## orthorhombic PbBr₂
r²SCAN+rVV10 results
static εr: 31.7
experimental value: static permittivity 43.7 (radio-frequency, at wavelength 130.4 (unit not stated))

## NaHgF₃ (space group R3c)
r²SCAN results
ΔEf: -2.13 eV/atom